Simulation summary

We ran r2SCAN meta-GGA on an In atom (neighbours O at 2.08, 2.08, 2.09, 2.16 and 2.27 Å; nearest metal Zn at 2.96 Å; 4.05 Å from the defect) at interstitial H (charge 0; as H on metal; nearest metals Zn at 1.8 Å, Ga at 2.5 Å, Ga at 2.9 Å, Ga at 3.0 Å and Ga at 3.1 Å) in non-crystalline In–Ga–Zn oxide with [In]:[Ga]:[Zn] = 1:2:1 (remark: a learned potential made the glass; this method's Ga and In couplings were 30 to 70% too small in two measured radicals; the isotropic part lacks core polarization; this form is never the stable one in HSE06) and found that its isotropic ¹¹⁵In HFCC is -18.4 MHz, its ¹¹⁵In hyperfine coupling tensor principal component (smallest in magnitude) is -17.8 MHz, its intermediate-magnitude principal value of the ¹¹⁵In hyperfine tensor is -18.5 MHz and its principal ¹¹⁵In hyperfine coupling constant of greatest magnitude is -19.0 MHz.
We ran r2SCAN meta-GGA on an In atom (neighbours O at 2.12, 2.17, 2.18, 2.22 and 2.58 Å; nearest metal Ga at 3.30 Å; 1.95 Å from the defect) with the most spin in its sphere at an O vacancy (charge +1; the missing O was bonded to 2 In and 1 Ga; nearest metals In at 1.9 Å, In at 2.0 Å, Ga at 2.3 Å, Ga at 3.6 Å and Ga at 3.6 Å) in a-InGaO (In:Ga = 1:1) (remark: not checked against measurements; a learned potential made the glass; this method's Ga and In couplings were 30 to 70% too small in two measured radicals; the isotropic part lacks core polarization; this form is never the stable one in HSE06) and found that its isotropic ¹¹⁵In HFCC is 3525 MHz, its ¹¹⁵In hyperfine coupling tensor principal component (smallest in magnitude) is 3459 MHz, its intermediate-magnitude principal value of the ¹¹⁵In hyperfine tensor is 3463 MHz and its principal ¹¹⁵In hyperfine coupling constant of greatest magnitude is 3654 MHz.
We ran LAK on r2SCAN geometries on an In atom (neighbours O at 2.05, 2.09, 2.19 and 2.20 Å; nearest metal Zn at 3.05 Å; 4.39 Å from the defect) at an O vacancy (charge +1; the missing O was bonded to 2 In, 1 Ga and 1 Zn; nearest metals Zn at 2.2 Å, In at 2.2 Å, In at 2.4 Å, Ga at 2.8 Å and Zn at 3.2 Å) in a-InGaZnO4 (remark: not checked against measurements; a learned potential made the glass; it may ionize in a larger cell; the isotropic part lacks core polarization; this form is never the stable one in HSE06) and found that its isotropic ¹¹⁵In HFCC is 124 MHz, its ¹¹⁵In hyperfine coupling tensor principal component (smallest in magnitude) is 121 MHz, its intermediate-magnitude principal value of the ¹¹⁵In hyperfine tensor is 122 MHz and its principal ¹¹⁵In hyperfine coupling constant of greatest magnitude is 130 MHz.
We ran r2SCAN meta-GGA on an In atom (neighbours O at 2.07, 2.09, 2.11 and 2.18 Å; nearest metal Zn at 3.25 Å; 2.33 Å from the defect) at an O vacancy (charge +1; the missing O was bonded to 1 In, 1 Ga and 1 Zn; nearest metals Ga at 1.7 Å, In at 2.3 Å, Zn at 2.4 Å, In at 2.9 Å and Zn at 3.2 Å) in non-crystalline In–Ga–Zn oxide with [In]:[Ga]:[Zn] = 4:2:3 (remark: not checked against measurements; a learned potential made the glass; it may ionize in a larger cell; this method's Ga and In couplings were 30 to 70% too small in two measured radicals; the isotropic part lacks core polarization; this form is never the stable one in HSE06) and found that its isotropic ¹¹⁵In HFCC is 300 MHz, its ¹¹⁵In hyperfine coupling tensor principal component (smallest in magnitude) is 287 MHz, its intermediate-magnitude principal value of the ¹¹⁵In hyperfine tensor is 288 MHz and its principal ¹¹⁵In hyperfine coupling constant of greatest magnitude is 326 MHz.
We ran r2SCAN meta-GGA on an In atom (neighbours O at 2.07, 2.07, 2.16, 2.19 and 2.37 Å; nearest metal In at 3.32 Å; 2.62 Å from the defect) at an O vacancy (charge +1; the missing O was bonded to 4 In; nearest metals In at 2.1 Å, In at 2.2 Å, In at 2.6 Å, In at 2.6 Å and In at 3.7 Å) in non-crystalline In–Ga–Zn oxide with [In]:[Ga]:[Zn] = 3:1:1 (remark: not checked against measurements; a learned potential made the glass; the structure isn't a minimum in HSE06; it may ionize in a larger cell; this method's Ga and In couplings were 30 to 70% too small in two measured radicals; the isotropic part lacks core polarization; this form is never the stable one in HSE06) and found that its isotropic ¹¹⁵In HFCC is 135 MHz, its ¹¹⁵In hyperfine coupling tensor principal component (smallest in magnitude) is 133 MHz, its intermediate-magnitude principal value of the ¹¹⁵In hyperfine tensor is 134 MHz and its principal ¹¹⁵In hyperfine coupling constant of greatest magnitude is 139 MHz.
When the metal with the most spin at an O vacancy (charge +1) in a-InZnO (In:Zn = 1:1) is calculated with LAK on r2SCAN geometries (remark: not checked against measurements; a learned potential made the glass; the isotropic part lacks core polarization; such forms are almost never the stable ones; most sites may ionize in a larger cell), the isotropic ¹¹⁵In hyperfine coupling (mean over 14 sites where that is In) is 2801 MHz, the Fermi-contact term of the ¹¹⁵In hyperfine interaction (lowest value among 14 sites where that atom is In) is 1072 MHz, the Fermi-contact term of the ¹¹⁵In hyperfine interaction (highest value among 14 sites where that atom is In) is 5151 MHz, the scatter (1σ) of the isotropic ¹¹⁵In hyperfine coupling (over 14 sites where that is In) is 1264 MHz, the isotropic ¹¹⁵In hyperfine coupling (mean over the 10 sites where it's bonded to 4 O) is 3029 MHz and the isotropic ¹¹⁵In hyperfine coupling (mean over the 3 sites where it's bonded to 5 O) is 2300 MHz.
When an In atom (neighbours O at 2.16, 2.16, 2.20, 2.23, 2.27 and 2.27 Å; nearest metal In at 3.12 Å; 5.22 Å from the defect) at an O vacancy (charge +1; the missing O was bonded to 4 In; nearest metals In at 2.1 Å, In at 2.1 Å, In at 2.4 Å, In at 2.4 Å and Ga at 3.8 Å) in a-InGaO (In:Ga = 2:1) is calculated with LAK on r2SCAN geometries (remark: not checked against measurements; a learned potential made the glass; it may ionize in a larger cell; the isotropic part lacks core polarization), the isotropic ¹¹⁵In HFCC is 49.5 MHz, the ¹¹⁵In hyperfine coupling tensor principal component (smallest in magnitude) is 48.0 MHz, the intermediate-magnitude principal value of the ¹¹⁵In hyperfine tensor is 48.3 MHz and the principal ¹¹⁵In hyperfine coupling constant of greatest magnitude is 52.2 MHz.
When an In atom (neighbours O at 2.07, 2.12, 2.20, 2.25, 2.39 and 2.57 Å; nearest metal Zn at 3.11 Å; 3.91 Å from the defect) at an O vacancy holding two H (charge +1; as two H on metals; the missing O was bonded to 2 In and 2 Zn; nearest metals Zn at 2.0 Å, In at 2.0 Å, Zn at 2.2 Å, In at 2.9 Å and Ga at 3.0 Å) in non-crystalline In–Ga–Zn oxide with [In]:[Ga]:[Zn] = 1:1:4 is calculated with HSE06 on r2SCAN geometries (remark: a learned potential made the glass; the structure isn't a minimum in HSE06; this method's Ga and In couplings were 30 to 70% too small in two measured radicals; the isotropic part lacks core polarization; this form is never the stable one in HSE06), the isotropic ¹¹⁵In HFCC is -44.2 MHz, the ¹¹⁵In hyperfine coupling tensor principal component (smallest in magnitude) is -43.2 MHz, the intermediate-magnitude principal value of the ¹¹⁵In hyperfine tensor is -44.5 MHz and the principal ¹¹⁵In hyperfine coupling constant of greatest magnitude is -45.1 MHz.
When an In atom (neighbours O at 2.07, 2.15, 2.16, 2.20 and 2.23 Å; nearest metal Zn at 3.23 Å; 4.2 Å from the defect) at interstitial H (charge 0; as H on metal; nearest metals Zn at 1.7 Å, In at 1.9 Å, In at 2.8 Å, Zn at 2.9 Å and Zn at 3.0 Å) in non-crystalline In–Ga–Zn oxide with [In]:[Ga]:[Zn] = 3:1:2 is calculated with LAK on r2SCAN geometries (remark: a learned potential made the glass; the structure isn't a minimum in HSE06; the isotropic part lacks core polarization; this form is never the stable one in HSE06), the isotropic ¹¹⁵In HFCC is -102 MHz, the ¹¹⁵In hyperfine coupling tensor principal component (smallest in magnitude) is -99.0 MHz, the intermediate-magnitude principal value of the ¹¹⁵In hyperfine tensor is -102 MHz and the principal ¹¹⁵In hyperfine coupling constant of greatest magnitude is -105 MHz.
We ran r2SCAN meta-GGA on an In atom (neighbours O at 2.07, 2.10, 2.11 and 2.33 Å; nearest metal In at 3.09 Å; 2.16 Å from the defect) at an O vacancy holding one H (charge 0; as H on metal; the missing O was bonded to 4 In; nearest metals In at 2.0 Å, In at 2.2 Å, In at 2.2 Å, In at 2.7 Å and Zn at 3.6 Å) in amorphous In-Zn oxide (In:Zn = 2:1) (remark: not checked against measurements; a learned potential made the glass; it may ionize in a larger cell; this method's Ga and In couplings were 30 to 70% too small in two measured radicals; the isotropic part lacks core polarization; this form is never the stable one in HSE06) and found that its isotropic ¹¹⁵In HFCC is 1178 MHz, its ¹¹⁵In hyperfine coupling tensor principal component (smallest in magnitude) is 1138 MHz, its intermediate-magnitude principal value of the ¹¹⁵In hyperfine tensor is 1140 MHz and its principal ¹¹⁵In hyperfine coupling constant of greatest magnitude is 1255 MHz.
We ran HSE06 on r2SCAN geometries on an In atom (neighbours O at 2.08, 2.09, 2.13, 2.14 and 2.18 Å; nearest metal Zn at 2.85 Å; 5.18 Å from the defect) at an O vacancy holding one H (charge 0; as H on metal; the missing O was bonded to 2 In and 1 Zn; nearest metals In at 2.3 Å, Zn at 2.5 Å, Zn at 2.6 Å, In at 2.7 Å and In at 2.8 Å) in a-InZnO (In:Zn = 1:5) (remark: not checked against measurements; a learned potential made the glass; the structure isn't a minimum in HSE06; this method's Ga and In couplings were 30 to 70% too small in two measured radicals; the isotropic part lacks core polarization; this form is never the stable one in HSE06) and found that its isotropic ¹¹⁵In HFCC is 74.8 MHz, its ¹¹⁵In hyperfine coupling tensor principal component (smallest in magnitude) is 70.4 MHz, its intermediate-magnitude principal value of the ¹¹⁵In hyperfine tensor is 70.8 MHz and its principal ¹¹⁵In hyperfine coupling constant of greatest magnitude is 83.4 MHz.
When an In atom (neighbours O at 2.10, 2.10, 2.12, 2.18 and 2.25 Å; H at 2.44 Å; nearest metal Ga at 3.25 Å; 2.44 Å from the defect) at interstitial H (charge 0; as H on metal; nearest metals Zn at 1.8 Å, In at 2.4 Å, Ga at 2.7 Å, In at 3.0 Å and Ga at 3.1 Å) in non-crystalline In–Ga–Zn oxide with [In]:[Ga]:[Zn] = 10:1:1 is calculated with HSE06 on r2SCAN geometries (remark: a learned potential made the glass; this method's Ga and In couplings were 30 to 70% too small in two measured radicals; the isotropic part lacks core polarization; this form is never the stable one in HSE06), the isotropic ¹¹⁵In HFCC is -116 MHz, the ¹¹⁵In hyperfine coupling tensor principal component (smallest in magnitude) is -111 MHz, the intermediate-magnitude principal value of the ¹¹⁵In hyperfine tensor is -116 MHz and the principal ¹¹⁵In hyperfine coupling constant of greatest magnitude is -121 MHz.
When an In atom (neighbours O at 2.17, 2.18, 2.20, 2.20, 2.20 and 2.26 Å; nearest metal Zn at 3.16 Å; 5.67 Å from the defect) at an O vacancy holding one H (charge 0; as H on metal; the missing O was bonded to 2 In and 1 Zn; nearest metals Zn at 1.8 Å, In at 2.1 Å, In at 2.3 Å, In at 3.4 Å and Zn at 3.4 Å) in non-crystalline In–Ga–Zn oxide with [In]:[Ga]:[Zn] = 2:1:3 is calculated with LAK on r2SCAN geometries (remark: not checked against measurements; a learned potential made the glass; it may ionize in a larger cell; the isotropic part lacks core polarization; this form is never the stable one in HSE06), the isotropic ¹¹⁵In HFCC is 77.0 MHz, the ¹¹⁵In hyperfine coupling tensor principal component (smallest in magnitude) is 74.0 MHz, the intermediate-magnitude principal value of the ¹¹⁵In hyperfine tensor is 74.0 MHz and the principal ¹¹⁵In hyperfine coupling constant of greatest magnitude is 83.0 MHz.
When an In atom (neighbours O at 2.13, 2.14, 2.14, 2.14, 2.21 and 2.33 Å; nearest metal Ga at 3.14 Å; 4.87 Å from the defect) at an O vacancy (charge +1; the missing O was bonded to 1 In and 2 Ga; nearest metals Ga at 1.7 Å, In at 1.9 Å, Ga at 2.3 Å, Ga at 3.2 Å and Ga at 3.4 Å) in a-InGaO (In:Ga = 1:5) is calculated with r2SCAN meta-GGA (remark: not checked against measurements; a learned potential made the glass; this method's Ga and In couplings were 30 to 70% too small in two measured radicals; the isotropic part lacks core polarization; this form is never the stable one in HSE06), the isotropic ¹¹⁵In HFCC is 44.8 MHz, the ¹¹⁵In hyperfine coupling tensor principal component (smallest in magnitude) is 42.9 MHz, the intermediate-magnitude principal value of the ¹¹⁵In hyperfine tensor is 43.2 MHz and the principal ¹¹⁵In hyperfine coupling constant of greatest magnitude is 48.4 MHz.
When an In atom (neighbours O at 2.02, 2.05, 2.06 and 2.13 Å; nearest metal Ga at 3.24 Å; 2.78 Å from the defect) at an O vacancy (charge +1; the missing O was bonded to 2 In and 2 Ga; nearest metals Ga at 1.9 Å, In at 2.3 Å, Ga at 2.5 Å, In at 2.8 Å and In at 3.6 Å) in non-crystalline In–Ga–Zn oxide with [In]:[Ga]:[Zn] = 2:3:1 is calculated with HSE06 on r2SCAN geometries (remark: not checked against measurements; a learned potential made the glass; it may ionize in a larger cell; this method's Ga and In couplings were 30 to 70% too small in two measured radicals; the isotropic part lacks core polarization; this form is never the stable one in HSE06), the isotropic ¹¹⁵In HFCC is 96.0 MHz, the ¹¹⁵In hyperfine coupling tensor principal component (smallest in magnitude) is 92.0 MHz, the intermediate-magnitude principal value of the ¹¹⁵In hyperfine tensor is 93.0 MHz and the principal ¹¹⁵In hyperfine coupling constant of greatest magnitude is 103 MHz.
We ran LAK on r2SCAN geometries on an In atom (neighbours O at 2.12, 2.12, 2.15 and 2.36 Å; nearest metal Zn at 2.91 Å; 1.93 Å from the defect) with the most spin in its sphere at an O vacancy (charge +1; the missing O was bonded to 1 In and 3 Zn; nearest metals In at 1.9 Å, Zn at 2.0 Å, Zn at 2.1 Å, Zn at 2.3 Å and Zn at 3.4 Å) in amorphous In-Zn oxide (In:Zn = 1:3) (remark: not checked against measurements; a learned potential made the glass; it may ionize in a larger cell; the isotropic part lacks core polarization; this form is never the stable one in HSE06) and found that its isotropic ¹¹⁵In HFCC is 3284 MHz, its ¹¹⁵In hyperfine coupling tensor principal component (smallest in magnitude) is 3199 MHz, its intermediate-magnitude principal value of the ¹¹⁵In hyperfine tensor is 3204 MHz and its principal ¹¹⁵In hyperfine coupling constant of greatest magnitude is 3447 MHz.
When an In atom (neighbours O at 2.06, 2.09, 2.19, 2.21 and 2.23 Å; H at 2.01 Å; nearest metal In at 3.13 Å; 2.01 Å from the defect) at interstitial H (charge 0; as H on metal; nearest metals Ga at 1.8 Å, In at 2.0 Å, Zn at 2.4 Å, In at 2.5 Å and Ga at 2.8 Å) in non-crystalline In–Ga–Zn oxide with [In]:[Ga]:[Zn] = 3:2:1 is calculated with HSE06 on r2SCAN geometries (remark: a learned potential made the glass; the structure isn't a minimum in HSE06; this method's Ga and In couplings were 30 to 70% too small in two measured radicals; the isotropic part lacks core polarization; this form is never the stable one in HSE06), the isotropic ¹¹⁵In HFCC is -165 MHz, the ¹¹⁵In hyperfine coupling tensor principal component (smallest in magnitude) is -153 MHz, the intermediate-magnitude principal value of the ¹¹⁵In hyperfine tensor is -171 MHz and the principal ¹¹⁵In hyperfine coupling constant of greatest magnitude is -172 MHz.
We ran r2SCAN meta-GGA on an In atom (neighbours O at 2.10, 2.15, 2.15 and 2.21 Å; nearest metal In at 2.90 Å; 4.79 Å from the defect) with the most spin in its sphere at an O vacancy holding one H (charge 0; as H on metal; the missing O was bonded to 2 In and 2 Ga; nearest metals Ga at 2.0 Å, In at 2.3 Å, Ga at 2.4 Å, In at 2.4 Å and Ga at 3.4 Å) in amorphous In-Ga oxide (In:Ga = 3:1) (remark: not checked against measurements; a learned potential made the glass; it may ionize in a larger cell; this method's Ga and In couplings were 30 to 70% too small in two measured radicals; the isotropic part lacks core polarization; this form is never the stable one in HSE06) and found that its isotropic ¹¹⁵In HFCC is 3766 MHz, its ¹¹⁵In hyperfine coupling tensor principal component (smallest in magnitude) is 3672 MHz, its intermediate-magnitude principal value of the ¹¹⁵In hyperfine tensor is 3674 MHz and its principal ¹¹⁵In hyperfine coupling constant of greatest magnitude is 3954 MHz.
When an In atom (neighbours O at 2.16, 2.17, 2.20, 2.21, 2.28 and 2.29 Å; nearest metal Zn at 3.09 Å; 4.8 Å from the defect) at an O vacancy (charge +1; the missing O was bonded to 1 Ga and 2 Zn; nearest metals Ga at 1.8 Å, Zn at 2.0 Å, Zn at 2.8 Å, Zn at 3.0 Å and Zn at 3.3 Å) in non-crystalline In–Ga–Zn oxide with [In]:[Ga]:[Zn] = 2:1:1 is calculated with LAK on r2SCAN geometries (remark: not checked against measurements; a learned potential made the glass; the isotropic part lacks core polarization; this form is never the stable one in HSE06), the isotropic ¹¹⁵In HFCC is 24.3 MHz, the ¹¹⁵In hyperfine coupling tensor principal component (smallest in magnitude) is 22.6 MHz, the intermediate-magnitude principal value of the ¹¹⁵In hyperfine tensor is 23.0 MHz and the principal ¹¹⁵In hyperfine coupling constant of greatest magnitude is 27.4 MHz.
When an In atom (neighbours O at 2.09, 2.12, 2.17, 2.22 and 2.31 Å; nearest metal Ga at 3.18 Å; 4.7 Å from the defect) at an O vacancy (charge +1; the missing O was bonded to 3 Ga; nearest metals Ga at 2.0 Å, Ga at 2.1 Å, Ga at 2.4 Å, Ga at 2.8 Å and Ga at 3.3 Å) in a-InGaO (In:Ga = 1:2) is calculated with HSE06 on r2SCAN geometries (remark: not checked against measurements; a learned potential made the glass; this method's Ga and In couplings were 30 to 70% too small in two measured radicals; the isotropic part lacks core polarization; this form is never the stable one in HSE06), the isotropic ¹¹⁵In HFCC is 116 MHz, the ¹¹⁵In hyperfine coupling tensor principal component (smallest in magnitude) is 114 MHz, the intermediate-magnitude principal value of the ¹¹⁵In hyperfine tensor is 114 MHz and the principal ¹¹⁵In hyperfine coupling constant of greatest magnitude is 120 MHz.
We ran HSE06 on r2SCAN geometries on an In atom (neighbours O at 2.10, 2.18, 2.19, 2.20, 2.24 and 2.35 Å; nearest metal In at 3.12 Å; 2.69 Å from the defect) at interstitial H (charge 0; as H on metal; nearest metals Zn at 1.8 Å, In at 2.0 Å, In at 2.7 Å, Zn at 2.9 Å and Zn at 3.6 Å) in non-crystalline In–Ga–Zn oxide with [In]:[Ga]:[Zn] = 5:1:3 (remark: a learned potential made the glass; the structure isn't a minimum in HSE06; this method's Ga and In couplings were 30 to 70% too small in two measured radicals; the isotropic part lacks core polarization; this form is never the stable one in HSE06) and found that its isotropic ¹¹⁵In HFCC is -59.5 MHz, its ¹¹⁵In hyperfine coupling tensor principal component (smallest in magnitude) is -58.1 MHz, its intermediate-magnitude principal value of the ¹¹⁵In hyperfine tensor is -59.5 MHz and its principal ¹¹⁵In hyperfine coupling constant of greatest magnitude is -60.9 MHz.
We ran r2SCAN meta-GGA on an In atom (neighbours O at 2.09, 2.10, 2.20 and 2.25 Å; nearest metal In at 3.17 Å; 2.09 Å from the defect) with the most spin in its sphere at an O vacancy (charge +1; the missing O was bonded to 3 In; nearest metals In at 2.1 Å, In at 2.5 Å, In at 2.6 Å, In at 3.1 Å and In at 3.3 Å) in a-InZnO (In:Zn = 5:1) (remark: not checked against measurements; a learned potential made the glass; it may ionize in a larger cell; this method's Ga and In couplings were 30 to 70% too small in two measured radicals; the isotropic part lacks core polarization; this form is never the stable one in HSE06) and found that its isotropic ¹¹⁵In HFCC is 3430 MHz, its ¹¹⁵In hyperfine coupling tensor principal component (smallest in magnitude) is 3374 MHz, its intermediate-magnitude principal value of the ¹¹⁵In hyperfine tensor is 3381 MHz and its principal ¹¹⁵In hyperfine coupling constant of greatest magnitude is 3535 MHz.
We ran LAK on r2SCAN geometries on an In atom (neighbours O at 2.07, 2.11, 2.12 and 2.27 Å; nearest metal In at 3.04 Å; 2.11 Å from the defect) at an O vacancy (charge +1; the missing O was bonded to 3 In; nearest metals In at 2.0 Å, In at 2.1 Å, In at 2.5 Å, In at 3.4 Å and In at 3.7 Å) in a-In2O3 (remark: not checked against measurements; a learned potential made the glass; the isotropic part lacks core polarization; this form is never the stable one in HSE06) and found that its isotropic ¹¹⁵In HFCC is 1040 MHz, its ¹¹⁵In hyperfine coupling tensor principal component (smallest in magnitude) is 974 MHz, its intermediate-magnitude principal value of the ¹¹⁵In hyperfine tensor is 976 MHz and its principal ¹¹⁵In hyperfine coupling constant of greatest magnitude is 1169 MHz.
When an In atom (neighbours O at 2.03, 2.05, 2.09 and 2.17 Å; nearest metal Zn at 3.01 Å; 3.83 Å from the defect) at an O vacancy (charge +1; the missing O was bonded to 1 In, 1 Ga and 1 Zn; nearest metals In at 2.1 Å, Ga at 2.2 Å, Zn at 2.4 Å, Zn at 3.2 Å and Ga at 3.2 Å) in amorphous In-Ga-Zn oxide (In:Ga:Zn = 1:3:6) is calculated with r2SCAN meta-GGA (remark: not checked against measurements; a learned potential made the glass; it may ionize in a larger cell; this method's Ga and In couplings were 30 to 70% too small in two measured radicals; the isotropic part lacks core polarization; this form is never the stable one in HSE06), the isotropic ¹¹⁵In HFCC is 202 MHz, the ¹¹⁵In hyperfine coupling tensor principal component (smallest in magnitude) is 200 MHz, the intermediate-magnitude principal value of the ¹¹⁵In hyperfine tensor is 200 MHz and the principal ¹¹⁵In hyperfine coupling constant of greatest magnitude is 206 MHz.